DFT results

compound & system & method & remark & result \\
\hline
dried a-SiO$_2$ with strained, exposed Si atoms and 1.4 free OH groups per nm² & O atom (bonded to 2 H, and to Si of the surface; donating an H bond to O) of intact adsorbed H2O, coverage = 0.69/nm2 & r2SCAN+rVV10 & one small patch, and a learned potential made the glass; the surface is metastable, as it has a lower form; at best metastable, as a reacted form is lower & min. O-H bond distance 0.97 Å; longest O–H bond length 1.01 Å; interatomic distance of the O-Si bond (adsorbate to substrate) 1.81 Å; H-to-acceptor separation in the H bond donated to oxygen 1.65 Å; height relative to the topmost heavy atom of the surface before adsorption 0.2 Å \\
a-Al$_2$O$_3$ with OH coverage of 7.2 nm⁻² & surface O atom (bonded to 2 H; accepting 2 H bonds from O, donating an H bond to O; 0.5 Å above the adsorbate-free surface's top heavy atom) beside reacted MeCHO (bonded to the surface, from which H2O came loose), coverage = 0.90/nm2 & r2SCAN+rVV10 & one small patch, and a learned potential made the glass; the surface is metastable, as it has a lower form; other products may be lower & min. O-H bond distance 0.96 Å; longest O–H bond length 1.00 Å; shortest H···acceptor distance among hydrogen bonds accepted from O 1.77 Å; H-to-acceptor separation in the H bond donated to oxygen 1.66 Å \\